reaction IrCp(CO)2* → Ir(cyclo[CCHCHCHCH])(CO)2* + H* on Ir(111) precovered with 5.6 NH per nm², slab cell with a surface area of 1.61 nm²
functional: harmonic transition-state theory on r2SCAN+rVV10//rev-vdW-DF2
remark: the same calculation in rev-vdW-DF2 missed its lab check on clean surfaces' barriers; the layer rearranges into a lower form than its reference; the layer has a lower arrangement that the search missed; counts from the reactant's rearranged layer; the top may be too high, as its layer is in a higher form than the reactant's; the search may have missed a lower arrangement of the layer; may be too fast, as any rise to the separated fragments isn't counted
decadic logarithm of the forward rate coefficient in s⁻¹ at 200 °C: -1.3
decadic logarithm of the forward rate coefficient in s⁻¹ at 300 °C: 1.1
decadic logarithm of the forward rate coefficient in s⁻¹ at 400 °C: 2.9

YAG (Y3Al5O12) [Ia-3d], Rh on Y's site
functional: HSE
remark: less sure for a partly filled d or f shell; the host's gap may be too narrow
transition level ε(2+/+) measured from the VBM: 0.53 eV
transition level ε(2+/+) measured down from the CBM: 5.75 eV
transition level ε(+/0) measured from the VBM: 1.80 eV
transition level ε(+/0) measured down from the CBM: 4.48 eV
transition level ε(0/−) measured from the VBM: 2.84 eV
transition level ε(0/−) measured down from the CBM: 3.44 eV

α-cristobalite SiO2(101) with 4.9 single silanols per nm², reaction Si-O-H* + InMe3 → Si-O-InMe2* + CH4 (next cycle's ligand exchange; following O-H* + SiCl4 → O-SiCl3* + HCl and then O-SiCl3* + H2O → O-SiCl2(OH)* + HCl and then O-SiCl2(OH)* + H2O → O-SiCl(OH)2* + HCl and then O-SiCl(OH)2* + H2O → O-Si(OH)3* + HCl; the grafted Si is bonded to one O of the surface), 1.63 nm² cell
functional: r2SCAN+rVV10
remark: this method missed its lab check on barriers
reaction barrier with respect to the adsorbed initial state: 0.64 eV
TS energy relative to isolated reactants: -0.26 eV
transition-state energy relative to the adsorbed products: 1.48 eV
maximum rise in energy from any state to a later one on the full reaction and desorption profile: 0.64 eV

cubic O₃Y₂, substitutional copper impurity at the yttrium site, Y site, CN = 6 (O), d_avg = 2.28 Å, M = 1 μB (q = +1), 2 μB (q = 0), metastable at q = 0
functional: HISS
remark: this method missed its lab check
transition level ε(+/0) measured from the VBM: 1.30 eV
transition level ε(+/0) measured down from the CBM: 5.12 eV

C [Fd3̄m, #227], substitutional nitrogen atom complexed with a substitutional silicon atom, q = 0, S = 1/2, approximate Cs symmetry
functional: r2SCAN on HSE06 geometries
combined contribution of all carbon atoms to the net spin magnetisation: 0.82 electrons
combined contribution of all nitrogen atoms to the net spin magnetisation: 0.17 electrons
combined contribution of all silicon atoms to the net spin magnetisation: 0.00 electrons

breakdown of CHC(O)CCHCHC already adsorbed on platinum (111) into CCHCHCCO* and CH*
functional: RPBE//rev-vdW-DF2
activation barrier relative to the adsorbed reactant: 0.96 eV

gas-phase dissociation S(NEt2)2⁻ (in loosely held pieces) → S(NEt2) + NEt2⁻
functional: ωB97M-V//ωB97X-D3(BJ)
remark: not checked against measurements; the ion is at best metastable
dissociation energy at 0 K: 0.98 eV

the aqueous equilibrium [Ce(C5H7O2)(H2O)6]²⁺ + C5H7O2⁻ ⇌ [Ce(C5H7O2)2(H2O)4]⁺ + 2 H2O, ligand, in any protonation state: acetylacetonate
functional: PBE0-D3(BJ)/SMD//B3LYP-D4 with 12 explicit outer waters
remark: the same calculation in ωB97M-V/SMD missed its lab check; the method's mean absolute error on like measurements is 3.3 log units
lg K for complex formation at 25 °C: 9.7

Al₇GaN₈ [Cm, #8], substitutional erbium impurity at the aluminum site, atomically ordered alloy, substitution at the 2a Wyckoff site, 4 neighbouring N atoms, average site–N distance 1.90 Å
functional: DD-RSH-CAM
remark: a further charge may be stable
highest stable charge q: 1 e
minimum stable charge q_min: 0.00 e

Ru cluster of 4 atoms on β-Si₃N₄(101̄0) carrying 4.5 NH₂/nm² and 4.5 NH/nm², most stable structure that is 3D or stands on the surface
functional: r2SCAN+rVV10
remark: may include a change of the surface itself; an atom lies within the surface
cluster charge by Bader (QTAIM) partitioning: -0.18 e
total Hirshfeld spin moment of the cluster: 4.0 μ_B
energy to detach the cluster from the support with its shape held frozen (positive if bound): 4.37 eV

HfO₄Zr [Pc, #7], oxygen divacancy, O site with Hf×2, Zr×2 at ⟨d⟩ = 2.19 Å plus O site with Hf×2, Zr×2 at ⟨d⟩ = 2.19 Å, spin moment 0 μB at q = 0, 1 μB at q = -1, metastable configuration for q = 0
functional: HSE
remark: one charge is never the lowest (negative U); such barriers missed their lab check, and real ones can be far lower
classical electron capture barrier at charge 0 from the configuration coordinate diagram: 0.00 eV
electron capture barrier from Marcus theory (initial charge state 0): 0.00 eV

GaInO₄Zn [P2/m, #10], substitutional tungsten impurity at the indium site complexed with the oxygen self-interstitial, cation-ordered model, 6-fold O-coordinated In site, mean neighbour distance 2.19 Å, spin moment 0 μB at charge +1 and 1 μB at charge 0, higher-energy local minimum at charge +1
functional: DD-r2SCAN
remark: such barriers missed their lab check, and real ones can be far lower
classical electron capture barrier at charge +1 from the configuration coordinate diagram: 0.01 eV
electron capture barrier from Marcus theory (initial charge state +1): 0.01 eV
classical barrier to hole trapping by the defect in charge state 0, from configuration-coordinate curves: 1.31 eV
Marcus activation energy for hole capture by the defect in charge state 0: 1.05 eV